bare W(100), one impact of a neutral 25 eV He atom, incident along the normal, on a line that passes 0.53 Å from W at the top and 1.73 Å from W 1.5 Å below the top, slab at 0 K, at the moment of the greatest force on the projectile / RPBE on r²SCAN geometries (remark: not checked against measurements; one trajectory, not a mean) / E_pot relative to the resting slab plus the isolated projectile 19.50 eV